Relaxed structures from a DFT study of interstitial Na at the perfect screw dislocation in SiC (F-43m)

They can include metastable forms and reference structures, such as a clean host or a free molecule. Learned potentials proposed many of the starting structures, and made any amorphous part.

The defect in the dipole's cell (C288NaSi288, charge +1), relaxed in r2SCAN:
577
Lattice="16.3671 -15.1168 1.5399 15.8743 15.1168 -1.5401 0 0 12.3218" pbc="T T T"
Si 23.153 7.875 -0.748
C 21.36 7.279 -0.593
C 19.582 4.764 -0.455
Si 10.651 5.288 -0.488
C 10.655 7.171 -0.513
Si 19.549 10.433 -0.454
C 14.234 4.712 -0.378
Si 16.007 5.365 -0.381
C 16 7.251 -0.4
Si 12.432 7.824 -0.427
Si 17.777 7.902 -0.435
C 12.432 9.711 -0.381
C 17.769 9.788 -0.386
Si 14.257 2.826 -0.286
Si 14.203 10.369 -0.331
C 14.189 12.256 -0.213
Si 15.946 12.918 -0.199
Si 31.356 0.316 0.033
C 15.887 14.804 -0.011
Si 4.424 0.373 0.074
Si 23.152 0.469 0.08
Si 10.866 -2.28 0.282
Si 21.579 -2.243 0.278
C 4.376 2.253 0.304
Si 27.702 2.792 0.334
C 25.919 2.122 0.424
C 9.121 -2.99 0.516
Si 6.15 2.865 0.512
Si 9.091 -4.816 0.597
C 6.148 4.752 0.598
Si 24.066 5.354 0.693
C 24.065 7.237 0.738
Si 23.429 -7.304 0.79
C 7.282 -5.36 0.841
C 23.446 -5.429 0.787
C 7.957 7.201 0.84
C 22.26 4.793 0.913
Si 7.948 5.317 0.855
Si 25.226 -4.8 1.005
Si 22.256 2.94 0.985
Si 9.751 7.805 0.989
Si 20.462 7.915 0.985
C 20.459 9.803 1.038
C 25.24 -2.871 1.11
Si 5.419 -2.132 1.148
C 8.266 -0.462 1.115
C 9.805 2.139 1.084
C 11.557 4.678 1.09
Si 13.333 5.326 1.145
Si 18.681 5.394 1.094
C 13.326 7.213 1.125
C 18.679 7.278 1.082
Si 15.103 7.865 1.148
C 3.648 -2.793 1.21
C 20.496 2.244 1.167
Si 11.575 2.791 1.181
Si 16.921 2.857 1.249
C 16.907 4.743 1.16
C 15.093 9.751 1.196
Si 11.53 10.335 1.15
Si 16.867 10.405 1.185
Si 27.009 -2.261 1.283
C 15.157 2.199 1.283
C 16.839 12.29 1.304
Si 20.483 0.347 1.383
C 26.879 -0.379 1.498
C 13.461 -0.348 1.53
C 18.746 -0.293 1.466
Si 9.943 0.262 1.455
Si 15.208 0.312 1.47
C 5.317 -0.252 1.582
Si 1.758 0.347 1.559
Si 28.677 0.287 1.571
C 17.083 -2.829 1.713
Si 13.503 -2.233 1.715
Si 18.849 -2.176 1.696
C 15.418 -12.914 1.756
Si 17.184 -12.259 1.777
C 11.744 -2.887 1.833
C 28.61 2.167 1.821
Si 3.479 2.881 1.847
C 17.159 -10.373 1.881
Si 13.581 -9.787 1.918
Si 18.935 -9.73 1.944
Si 15.348 -7.252 1.914
C 15.337 -5.365 1.869
Si 11.76 -4.77 1.947
Si 17.111 -4.716 1.86
C 11.798 -10.435 1.984
C 13.569 -7.9 1.952
C 18.929 -7.842 1.968
C 20.712 -5.32 2.017
C 22.527 -2.819 2.028
Si 8.174 -2.248 2.003
Si 9.985 -7.281 2.12
Si 20.713 -7.213 2.074
C 9.983 -5.404 2.117
Si 6.999 0.445 2.108
C 7.057 2.309 2.105
Si 24.986 2.815 2.103
Si 22.508 -4.727 2.207
C 24.981 4.702 2.162
Si 23.155 7.887 2.332
Si 6.375 -4.691 2.445
C 6.382 -2.791 2.54
Si 23.106 0.463 2.517
C 23.171 2.325 2.491
Si 8.863 2.798 2.51
C 8.864 4.693 2.463
Si 21.359 5.409 2.492
C 21.362 7.287 2.49
C 26.12 -5.43 2.556
Si 24.316 -2.267 2.645
C 19.579 4.772 2.619
Si 10.651 5.308 2.592
C 10.643 7.199 2.566
Si 17.778 7.898 2.642
Si 19.55 10.427 2.625
Si 19.583 2.892 2.702
C 14.233 4.704 2.702
Si 16.007 5.36 2.697
C 16.002 7.245 2.679
Si 12.426 7.834 2.653
C 12.414 9.722 2.699
C 17.771 9.783 2.692
Si 14.191 10.371 2.749
C 27.888 -2.894 2.808
Si 2.73 -2.168 2.818
C 12.478 2.159 2.776
C 17.819 2.233 2.799
Si 14.25 2.817 2.794
Si 29.65 -2.234 2.885
C 14.161 12.259 2.868
Si 15.931 12.917 2.883
C 16.103 -0.316 3.027
C 21.415 -0.251 2.955
Si 12.523 0.278 3.024
Si 17.845 0.346 2.972
C 10.723 -0.378 3.12
C 2.632 -0.285 3.066
C 29.6 -0.347 3.061
Si 31.353 0.314 3.097
Si 4.367 0.366 3.147
C 15.87 14.803 3.073
Si 16.147 -2.203 3.209
Si 26.074 0.269 3.154
C 18.081 -12.883 3.296
Si 14.511 -12.293 3.33
C 14.395 -2.864 3.264
C 19.749 -2.793 3.312
C 14.482 -10.406 3.435
Si 16.259 -9.756 3.429
C 18.013 -5.332 3.436
Si 14.431 -4.748 3.396
Si 10.823 -2.252 3.359
Si 21.513 -2.126 3.385
C 4.375 2.257 3.385
Si 27.702 2.801 3.422
C 19.832 -10.351 3.494
C 16.247 -7.868 3.458
Si 12.67 -7.281 3.509
Si 18.026 -7.223 3.489
C 12.662 -5.399 3.473
Si 19.789 -4.688 3.497
C 24.387 -0.467 3.485
C 25.926 2.147 3.523
Si 10.897 -9.801 3.569
Si 21.612 -9.725 3.641
C 10.89 -7.922 3.614
C 9.038 -2.818 3.591
Si 6.14 2.926 3.603
C 21.611 -7.841 3.655
Si 9.061 -4.74 3.674
C 6.144 4.789 3.685
C 23.401 -5.358 3.839
Si 24.058 5.352 3.772
C 24.062 7.236 3.814
Si 23.402 -7.25 3.852
C 7.277 -5.34 3.922
Si 7.944 5.349 3.932
C 7.941 7.252 3.916
C 22.259 4.776 3.998
Si 25.213 -4.824 4.067
Si 22.253 2.9 4.064
Si 9.74 7.83 4.079
Si 20.458 7.917 4.067
C 20.453 9.798 4.121
C 25.226 -2.992 4.157
Si 5.422 -2.153 4.225
C 9.788 2.112 4.181
C 20.473 2.285 4.238
C 11.553 4.67 4.165
C 16.906 4.743 4.24
Si 13.333 5.321 4.223
Si 18.678 5.398 4.172
C 13.328 7.21 4.199
C 18.677 7.279 4.161
Si 15.105 7.863 4.224
Si 11.51 10.341 4.238
C 3.651 -2.804 4.287
Si 11.567 2.776 4.266
Si 16.918 2.859 4.325
C 15.096 9.75 4.269
Si 16.871 10.404 4.261
Si 26.986 -2.279 4.352
Si 20.48 0.418 4.421
C 15.156 2.198 4.36
C 16.845 12.291 4.376
C 18.732 -0.273 4.529
Si 15.198 0.311 4.529
C 13.455 -0.353 4.577
C 27.037 -0.388 4.576
C 5.259 -0.287 4.637
Si 1.753 0.345 4.65
Si 6.979 0.418 4.623
Si 18.761 -2.164 4.745
Si 9.896 0.237 4.711
Si 28.738 0.282 4.651
C 15.415 -12.917 4.834
C 17.019 -2.826 4.777
Si 13.489 -2.239 4.781
Si 17.182 -12.261 4.856
Si 17.095 -4.712 4.941
C 11.734 -2.896 4.889
C 28.621 2.166 4.899
Si 3.478 2.881 4.93
C 17.158 -10.375 4.961
Si 13.58 -9.786 5
Si 18.934 -9.73 5.025
C 13.568 -7.9 5.035
Si 15.345 -7.253 4.997
C 15.327 -5.367 4.952
Si 11.755 -4.777 5.015
C 11.8 -10.43 5.068
C 18.925 -7.842 5.05
C 20.692 -5.32 5.1
C 22.439 -2.798 5.145
Si 9.982 -7.284 5.181
Si 20.706 -7.21 5.156
C 9.978 -5.407 5.165
C 24.37 -0.466 5.156
C 7.046 2.239 5.16
Si 24.96 2.81 5.176
C 24.969 4.7 5.242
Si 22.463 -4.688 5.303
Si 8.169 -2.3 5.261
Si 23.153 7.88 5.413
Si 6.366 -4.704 5.534
C 8.859 4.679 5.526
C 6.365 -2.818 5.643
Si 24.241 -2.285 5.563
C 8.261 -0.472 5.604
C 23.151 2.265 5.567
Si 8.844 2.788 5.58
Si 21.356 5.416 5.564
C 10.651 7.185 5.631
C 21.359 7.289 5.569
C 26.093 -5.402 5.657
C 19.574 4.788 5.7
Si 10.65 5.299 5.663
Si 12.431 7.83 5.725
Si 17.78 7.9 5.724
Si 19.552 10.432 5.707
Si 19.572 2.916 5.777
C 14.238 4.71 5.783
Si 16.011 5.363 5.779
C 16.004 7.249 5.76
C 12.427 9.717 5.764
C 17.772 9.786 5.773
Si 14.2 10.369 5.82
C 27.841 -2.89 5.906
Si 2.736 -2.164 5.894
C 12.498 2.163 5.857
C 17.813 2.242 5.88
Si 14.26 2.824 5.875
C 14.182 12.255 5.93
Si 29.626 -2.234 5.974
C 21.297 -0.191 5.98
Si 17.826 0.356 6.037
Si 23.049 0.445 6.046
Si 15.943 12.916 5.952
C 2.663 -0.281 6.149
C 16.079 -0.312 6.106
Si 12.609 0.278 6.104
Si 26.017 0.252 6.058
C 15.885 14.801 6.144
C 10.918 -0.395 6.197
C 29.592 -0.349 6.168
Si 31.346 0.311 6.192
Si 4.425 0.372 6.234
C 14.37 -2.861 6.346
C 19.599 -2.802 6.31
Si 16.116 -2.2 6.285
C 18.078 -12.884 6.378
Si 14.513 -12.291 6.41
Si 10.868 -2.282 6.442
Si 21.289 -2.031 6.357
C 14.484 -10.406 6.515
Si 16.259 -9.756 6.51
C 16.246 -7.87 6.539
C 18.002 -5.336 6.521
Si 14.419 -4.747 6.478
C 4.377 2.252 6.463
Si 27.689 2.788 6.491
C 19.833 -10.348 6.576
Si 10.888 -9.799 6.649
Si 12.663 -7.279 6.59
Si 18.023 -7.224 6.571
C 12.649 -5.394 6.555
Si 19.772 -4.678 6.568
C 25.9 2.126 6.579
Si 21.613 -9.715 6.732
C 10.879 -7.91 6.695
C 21.613 -7.827 6.741
C 9.123 -2.99 6.677
Si 6.151 2.864 6.671
Si 9.092 -4.815 6.758
C 6.15 4.749 6.754
Si 24.066 5.359 6.853
C 24.066 7.241 6.899
Si 23.398 -7.22 6.951
C 7.283 -5.357 7.003
C 23.376 -5.274 6.979
Si 7.95 5.316 6.996
C 7.963 7.198 6.972
Si 22.252 2.952 7.129
C 22.261 4.803 7.071
Si 9.751 7.815 7.131
Si 20.463 7.917 7.15
Si 25.177 -4.736 7.16
C 9.807 2.138 7.237
C 11.557 4.68 7.242
C 18.679 7.283 7.247
C 20.46 9.805 7.201
C 25.077 -2.81 7.28
Si 5.421 -2.133 7.308
C 8.268 -0.463 7.277
C 20.468 2.321 7.315
Si 11.577 2.791 7.339
C 16.909 4.746 7.326
Si 13.334 5.327 7.302
Si 18.682 5.401 7.26
C 13.327 7.215 7.278
Si 15.104 7.865 7.305
C 15.094 9.752 7.349
Si 11.537 10.346 7.293
Si 16.868 10.404 7.342
C 3.65 -2.794 7.369
Si 26.929 -2.238 7.445
C 15.16 2.2 7.449
Si 16.923 2.862 7.413
Si 20.416 0.464 7.475
C 16.84 12.29 7.457
C 26.853 -0.363 7.648
C 18.705 -0.267 7.608
Si 9.945 0.261 7.614
Si 15.208 0.314 7.636
C 5.318 -0.254 7.742
C 13.462 -0.348 7.697
Si 1.756 0.344 7.717
Si 28.664 0.287 7.724
Si 18.707 -2.165 7.804
C 15.413 -12.917 7.917
Si 17.181 -12.261 7.938
C 16.991 -2.831 7.86
Si 13.5 -2.233 7.884
C 17.159 -10.373 8.042
C 15.321 -5.37 8.031
Si 17.087 -4.716 8.022
C 11.744 -2.888 7.999
C 28.603 2.168 7.979
Si 3.477 2.875 8.006
C 11.793 -10.438 8.144
Si 13.577 -9.79 8.078
Si 18.936 -9.728 8.106
C 13.564 -7.904 8.113
C 18.933 -7.835 8.132
Si 15.341 -7.256 8.076
Si 11.759 -4.771 8.11
Si 20.719 -7.202 8.24
C 20.732 -5.294 8.196
Si 8.178 -2.249 8.165
Si 9.985 -7.28 8.281
C 9.983 -5.404 8.278
Si 6.999 0.441 8.269
C 7.056 2.304 8.264
Si 24.993 2.818 8.254
C 24.984 4.704 8.321
Si 23.139 0.471 8.512
Si 23.157 7.886 8.494
Si 22.544 -4.773 8.61
Si 6.377 -4.69 8.607
C 23.181 2.319 8.622
C 8.868 4.679 8.612
C 26.126 -5.414 8.69
C 6.384 -2.79 8.702
Si 21.302 -2.074 8.708
Si 8.865 2.791 8.664
Si 10.652 5.304 8.744
Si 21.365 5.406 8.657
C 10.647 7.196 8.714
C 21.364 7.285 8.655
C 19.581 4.783 8.793
C 16 7.248 8.842
Si 12.428 7.836 8.806
Si 17.777 7.898 8.807
C 12.422 9.726 8.847
Si 19.548 10.427 8.788
C 27.902 -2.881 8.934
C 12.479 2.161 8.938
Si 19.586 2.909 8.875
C 14.232 4.707 8.864
Si 16.007 5.361 8.862
C 17.769 9.783 8.854
Si 14.198 10.375 8.902
Si 24.413 -2.311 9.004
Si 2.73 -2.17 8.976
Si 29.662 -2.228 9.024
C 21.365 -0.167 8.964
C 17.826 2.241 8.97
Si 14.251 2.819 8.958
C 14.176 12.264 9.014
Si 15.94 12.919 9.036
Si 17.849 0.357 9.137
C 2.631 -0.288 9.225
C 16.112 -0.312 9.201
C 29.606 -0.342 9.211
Si 12.526 0.28 9.19
C 15.873 14.805 9.23
C 19.688 -2.779 9.348
C 10.726 -0.377 9.283
Si 26.103 0.285 9.321
Si 31.357 0.316 9.252
Si 4.366 0.361 9.306
C 14.401 -2.861 9.443
Si 16.153 -2.199 9.392
C 18.079 -12.887 9.456
Si 14.507 -12.294 9.489
C 22.691 -3.007 9.505
Si 10.827 -2.251 9.525
C 4.373 2.25 9.545
C 14.48 -10.406 9.594
Si 16.258 -9.756 9.589
C 16.247 -7.867 9.618
Si 18.026 -7.221 9.65
C 12.662 -5.397 9.637
C 18.012 -5.328 9.596
Si 14.431 -4.747 9.564
Si 19.787 -4.673 9.642
C 24.439 -0.453 9.602
Si 27.708 2.808 9.583
C 19.83 -10.359 9.654
Si 10.899 -9.799 9.73
Si 12.67 -7.28 9.671
C 25.933 2.156 9.684
Si 21.612 -9.742 9.8
C 10.891 -7.92 9.776
C 21.624 -7.864 9.815
Si 9.063 -4.74 9.836
C 9.041 -2.818 9.755
Si 6.139 2.914 9.763
C 6.146 4.771 9.846
Si 24.065 5.347 9.933
Si 23.448 -7.358 10.036
C 24.064 7.233 9.976
C 23.504 -5.532 10.066
C 7.279 -5.341 10.085
Si 7.959 5.298 10.101
C 7.976 7.164 10.092
Si 22.28 2.868 10.229
C 22.27 4.753 10.159
Si 9.761 7.79 10.247
Si 20.458 7.914 10.23
Si 25.286 -4.871 10.252
C 9.785 2.111 10.343
C 11.549 4.67 10.326
Si 18.68 5.396 10.343
C 18.676 7.278 10.328
C 20.451 9.797 10.283
C 25.42 -3.027 10.368
C 3.648 -2.804 10.448
Si 5.421 -2.154 10.387
C 20.497 2.264 10.409
Si 11.565 2.777 10.427
C 16.907 4.744 10.407
Si 13.329 5.323 10.383
C 13.323 7.213 10.359
Si 15.101 7.866 10.386
C 15.093 9.754 10.431
Si 11.547 10.332 10.403
Si 16.868 10.407 10.423
Si 27.1 -2.279 10.525
Na 22.564 -1.039 10.531
C 15.16 2.2 10.527
Si 16.924 2.86 10.496
C 16.842 12.294 10.538
Si 20.49 0.4 10.583
C 27.075 -0.384 10.736
C 13.463 -0.35 10.745
C 18.767 -0.275 10.703
Si 15.209 0.314 10.702
C 5.257 -0.289 10.799
Si 1.755 0.346 10.809
Si 28.767 0.292 10.81
Si 6.977 0.415 10.785
Si 18.872 -2.157 10.906
Si 9.895 0.236 10.872
C 15.416 -12.915 10.993
Si 17.182 -12.262 11.016
C 17.098 -2.819 10.956
Si 13.502 -2.235 10.955
C 17.158 -10.375 11.121
C 15.338 -5.36 11.114
Si 17.112 -4.71 11.105
C 11.742 -2.893 11.057
C 28.631 2.174 11.06
Si 3.477 2.877 11.09
C 11.804 -10.424 11.229
Si 13.584 -9.781 11.161
Si 18.934 -9.735 11.184
C 13.572 -7.895 11.196
C 18.928 -7.848 11.207
Si 15.35 -7.248 11.158
Si 11.759 -4.774 11.179
Si 9.984 -7.284 11.343
Si 20.713 -7.23 11.308
C 9.98 -5.406 11.328
C 20.729 -5.336 11.25
C 22.73 -3.064 11.269
C 7.045 2.234 11.325
Si 24.979 2.808 11.344
Si 8.168 -2.301 11.423
C 24.977 4.699 11.405
Si 22.572 -4.886 11.504
C 24.462 -0.493 11.463
Si 6.365 -4.705 11.696
C 8.86 4.664 11.706
Si 21.361 5.402 11.725
C 26.145 -5.447 11.831
C 6.363 -2.819 11.804
Si 24.474 -2.382 11.792
C 8.259 -0.474 11.765
C 23.18 2.246 11.752
Si 8.845 2.778 11.751
C 12.495 2.165 12.019
C 17.826 2.23 12.047
Si 19.592 2.883 11.956
C 27.926 -2.897 12.072
Si 2.734 -2.163 12.057
Si 29.672 -2.232 12.136
C 21.413 -0.306 12.219
Si 17.858 0.345 12.219
Si 26.08 0.252 12.241
C 2.662 -0.279 12.31
C 16.106 -0.313 12.274
C 29.61 -0.345 12.331
Si 12.607 0.281 12.265
C 10.915 -0.392 12.358
C 18.077 -12.885 12.538
C 14.409 -2.855 12.514
C 19.792 -2.821 12.533
Si 16.176 -2.2 12.462
Si 14.52 -12.285 12.571
Si 14.433 -4.742 12.641
C 14.488 -10.401 12.675
C 19.831 -10.354 12.736
Si 16.262 -9.754 12.67
C 16.251 -7.867 12.698
Si 18.029 -7.226 12.728
C 12.658 -5.389 12.717
C 18.022 -5.337 12.673
Si 19.805 -4.711 12.73
Si 10.894 -9.796 12.811
Si 12.668 -7.275 12.751
Si 21.612 -9.73 12.891
C 10.884 -7.907 12.856
C 21.618 -7.848 12.899
